Crystal & System & Method & Remark & Activation energy for long-range migration out of the deepest trap site, charge +1 [eV] \\
\hline
H interstitial defect in amorphous InGaZnO₄, cooling rate = 270 K/ps & 168-atom cell, configuration 8 & HSE06 & a learned potential made the glass; the activation energy is too high, to judge by measurements & 1.00 \\
interstitial H in amorphous In-Ga-Zn oxide (In:Ga:Zn = 2:2:1) & 168-atom sample no. 3 & HISS & a learned potential made the glass; the activation energy is too high, to judge by measurements & 1.36 \\